First-principles data

Formula  Symmetry  Case  Theory  Remark  Isotropic ⁶¹Ni hyperfine coupling a [MHz]
rutile TiO2  P42/mnm  Ni on Ti's site, charge -2, spin 1, about D2h symmetry, nucleus: Ni with 6 O at 2.04 to 2.05 Å, part of the defect and with the most spin  DD-PBE0 on HSE06 geometries  transition-metal guests' couplings missed their lab check; much of the isotropic part may be the PAW potential's error; the orbital term is left out, and may be large  66.2